Calculated properties

## vacuum-separated ZrO2 (100) slab containing 6 cation planes and constructed from the antipolar orthorhombic structure (space group Pbca), indexed on a 10.1 × 5.3 × 5.1 Å cell, at -3% biaxial strain, bare
r2SCAN+rVV10 results
remark: not checked against measurements; it may have no barrier to the lower form; only metastable
average cation Bader charge in cation layer 1 (counted from the surface with the higher vacuum level): 2.60 e
average cation Bader charge in cation layer 2 (counted from the surface with the higher vacuum level): 2.66 e
average cation Bader charge in cation layer 3 (counted from the surface with the higher vacuum level): 2.66 e
average cation Bader charge in cation layer 4 (counted from the surface with the higher vacuum level): 2.67 e
average cation Bader charge in cation layer 5 (counted from the surface with the higher vacuum level): 2.66 e
average cation Bader charge in cation layer 6 (counted from the surface with the higher vacuum level): 2.60 e

## freestanding (112)-oriented tetragonal HfO2 (P42/nmc) thin film with a thickness of 8 cation layers, indexed on a 3.6 × 3.6 × 5.2 Å cell, with 3 × (O replaced by 2 F) on each face per 36 Å² cell
r2SCAN+rVV10 results
remark: not checked against measurements; it may have no barrier to the lower form; only metastable
average cation Bader charge in cation layer 1 (counted from the surface with the higher vacuum level): 2.72 e
average cation Bader charge in cation layer 2 (counted from the surface with the higher vacuum level): 2.69 e
average cation Bader charge in cation layer 3 (counted from the surface with the higher vacuum level): 2.69 e
average cation Bader charge in cation layer 4 (counted from the surface with the higher vacuum level): 2.67 e
average cation Bader charge in cation layer 5 (counted from the surface with the higher vacuum level): 2.68 e
average cation Bader charge in cation layer 6 (counted from the surface with the higher vacuum level): 2.68 e